{"compound": "CuBa₂Si", "space_group": "R3m", "method": "DFT (PBEsol)", "K0 [GPa]": 14}